ordered Sr3Sb1.5As0.5 in P2_1/c by r²SCAN+rVV10 → mean electron effective mass 0.23 electron masses
bulk Janus 3R-molybdenum sulfide selenide by r²SCAN+rVV10 → mean electron effective mass 0.70 electron masses
CaIn2Se4 in I422 by r²SCAN+rVV10 → mean electron effective mass 0.34 electron masses
Sr4RuO6 in R-3c by DFT (r2SCAN) → mean electron effective mass 7.20 electron masses
RbMoF4 in P2_1/c by r²SCAN+U → mean electron effective mass 1.40 electron masses
Cs2AgGa3F12 in R-3m by DFT (r2SCAN) → mean electron effective mass 0.53 electron masses
C10H9Cl4N3Pt in P2_1/m by r²SCAN+rVV10 → mean electron effective mass 0.69 electron masses
Y2H4S in R-3m by DFT (r2SCAN) → mean electron effective mass 0.55 electron masses
Rb3LaAs2O6 in P-3m1 by DFT (r2SCAN) → mean electron effective mass 2.40 electron masses
cryolithionite (Na1.5Li1.5AlF6) by DFT (r2SCAN) → mean electron effective mass 0.62 electron masses
ordered KI0.2Br0.8 in I4/mmm by r²SCAN+rVV10 → mean electron effective mass 0.39 electron masses
ordered Sr1.5Ca0.5NCl in Cm by DFT (r2SCAN) → mean electron effective mass 0.57 electron masses
Co2Nb2O7 in C2/m by r²SCAN+U → mean electron effective mass 2.30 electron masses
lanthanum orthoantimonate in P2_1/c by DFT (r2SCAN) → mean electron effective mass 0.66 electron masses
Ca5Ti2N6 in C2/c by DFT (r2SCAN) → mean electron effective mass 0.80 electron masses
CsMgPuSe3 in Cmcm by r²SCAN+rVV10 → mean electron effective mass 15.00 electron masses
C4S3Cl4 in P-1 by r²SCAN+rVV10 → mean electron effective mass 3.50 electron masses
Li3Tl2Br5 in C2/m by r²SCAN+rVV10 → mean electron effective mass 0.64 electron masses
NiTiF6 in R-3 by r²SCAN+U → mean electron effective mass 32.00 electron masses
RaPb2O2Te in P21/m by r²SCAN+rVV10 → mean electron effective mass 0.53 electron masses
kutnahorite (CaMn(CO3)2) by r²SCAN+U → mean electron effective mass 1.70 electron masses
Pm2GeI2 in P-3m1 by r²SCAN+rVV10 → mean electron effective mass 0.29 electron masses
bismuth platinate in Fd-3m by DFT (r2SCAN) → mean electron effective mass 1.30 electron masses
Ni3TiSb2(PO4)6 in R3 by r²SCAN+U → mean electron effective mass 2.10 electron masses